* Ga$_{2}$SrP$_{2}$ (P2$_{1}$/c): r²SCAN n-type DOS effective mass 1.0 mₑ, conduction-band effective DOS at 300 K 2.5e+19 cm⁻³, energy separation between the two lowest conduction bands 0.02 eV, m$_{h}$* 0.87 mₑ, valence-band density-of-states effective mass 2.0 mₑ, effective density of states for holes at T = 300 K 7.2e+19 cm⁻³
* GaHSe (Cm): r2SCAN+rVV10 shifted to the HSE06 gap threshold energy for direct absorption of 1 per micrometer 3.16 eV, theoretical absorption onset relative to the band gap 0.31 eV, threshold energy for direct absorption of 10 per micrometer 3.72 eV, 589 nm absorption coefficient due to k-conserving transitions 0.00 per μm, η$_{max}$ of an ideal 0.5 μm thick solar cell (direct transitions only) 3.5 %
* TlSbF$_{4}$ (P2$_{1}$/c): r2SCAN shifted to the HSE06 gap long-wavelength index of refraction 1.77, ε$_{inf}$ 3.14, index of refraction at 589 nm 1.81, birefringence in the long-wavelength limit 0.057, birefringence Δn at 589 nm 0.063, Abbe's number 32
* GaInZnTe$_{2}$S$_{2}$ (P1): r2SCAN+rVV10 band-gap shift per unit pressure 87.6 meV/GPa, theoretical band gap volume deformation potential -3.35 eV, theoretical a$_{V}$ (lowest direct gap) -3.28 eV, hydrostatic bulk modulus 38.2 GPa
* FeCrB$_{2}$ (Pmc2$_{1}$): r²SCAN interband part of Im ε(ω) at a photon energy of 3 eV 14, interband part of Im ε(ω) at a photon energy of 5 eV 12
* C$_{16}$H$_{10}$Cu$_{3}$N$_{7}$S$_{3}$ (P1): r2SCAN+rVV10 elastic stiffness constant C$_{45}$ 0.5 GPa, elastic stiffness constant C$_{46}$ -1.6 GPa, elastic stiffness constant C$_{56}$ 1.5 GPa
* Zr$_{3}$MnK$_{2}$S$_{8}$ (R3m): r2SCAN+rVV10 maximum spin moment within an atomic sphere 4.32 μB
* TaCaKS$_{4}$ (P2$_{1}$/m): r2SCAN+rVV10 theoretical VBM–CBM gap 2.68 eV
* NaBa3Ru2O9 (P63/mmc): r²SCAN heat of formation -2.12 eV per atom
* Zr5Pb3Sb (P63/mcm): r²SCAN n(Zr 4d) per atom summed over filled states 3.1, occupied Zr 4d band centre relative to E$_{F}$ -1.76 eV, n(Pb 6s) per atom summed over filled states 1.5, occupied Pb 6s band centre relative to E$_{F}$ -9.20 eV, n(Pb 6p) per atom summed over filled states 2.9, occupied Pb 6p band centre relative to E$_{F}$ -2.61 eV
* Ni2RhIr (Pmm2): r²SCAN mean atomic volume 12.4 Å³ per atom
* K2Ti2O5 (C2/m): r²SCAN band-gap shift per unit pressure 2.3 meV/GPa, theoretical band gap volume deformation potential -0.14 eV, theoretical a$_{V}$ (lowest direct gap) -0.16 eV, hydrostatic bulk modulus 62.7 GPa
* Zr3Au4Zn4 (Immm): r²SCAN real part of the relative permittivity at 633 nm -5.4, ε″(633 nm) 21
* Sc$_{8}$C$_{3}$As$_{2}$ (C2/m): r²SCAN average Bader charge of Sc 1.46 e, average Bader charge of C -2.47 e, average Bader charge of As -2.13 e
* Pu2Ni2Sn (P4/mbm): r²SCAN EFG V$_{zz}$ (Ni) 5.54 ×10²¹ V/m², Ni quadrupolar asymmetry parameter η$_{Q}$ 0.13, modulus of the nickel nuclear quadrupole coupling e²Qq/h 21.7 MHz, highest nuclear quadrupole resonance frequency of nickel 10.9 MHz, EFG V$_{zz}$ (Sn) 6.33 ×10²¹ V/m², Sn quadrupolar asymmetry parameter η$_{Q}$ 0.00
* CuFr$_{2}$I$_{5}$ (Fmmm): r2SCAN+rVV10 mean atomic volume 46.4 Å³ per atom
* NiIrZnGa (F-43m): r²SCAN net magnetization 0.03 μB per atom
* HgKCsS$_{2}$ (Cmme): r2SCAN+rVV10 shifted to the HSE06 gap refractive index along the a axis at 589 nm 1.96, refractive index at 589 nm for light polarized along b 2.24, refractive index along the c axis at 589 nm 2.11
* γ-calcium metaphosphate: r²SCAN elastic stiffness constant C$_{11}$ 108 GPa, elastic stiffness constant C$_{12}$ 50.0 GPa, elastic stiffness constant C$_{13}$ 45.1 GPa, elastic stiffness constant C$_{22}$ 136 GPa, elastic stiffness constant C$_{23}$ 47.6 GPa, elastic stiffness constant C$_{33}$ 84.4 GPa
* SrNbV2O8 (P-3m1): r2SCAN+U CIE L* 39, color coordinate a* -1, CIELAB yellow-blue coordinate b* -6, CIELAB chroma C* 6
* Fr4CoO4 (C2/m): r2SCAN+U+rVV10 n-type DOS effective mass 13 mₑ, conduction-band effective DOS at 300 K 1.2e+21 cm⁻³, energy separation to the next conduction band of the same spin 0.18 eV, m$_{h}$* 25 mₑ, valence-band density-of-states effective mass 14 mₑ, effective density of states for holes at T = 300 K 1.3e+21 cm⁻³
* NiMgGe$_{2}$O$_{6}$ (C2/c): r2SCAN+U shear elastic modulus 52.2 GPa, Young's modulus (Y) 137 GPa, Poisson ratio 0.31, density 4.60 g/cm³, hydrostatic bulk modulus 121 GPa, universal anisotropy 0.42
* TlIO$_{2}$Cl$_{2}$ (Cmcm): r2SCAN+rVV10 electron effective mass m* 0.38 mₑ
* Ga2Ge2O7 (P21/c): r²SCAN band-gap shift per unit pressure 42.6 meV/GPa, theoretical band gap volume deformation potential -4.78 eV, theoretical a$_{V}$ (lowest direct gap) -4.67 eV, hydrostatic bulk modulus 112 GPa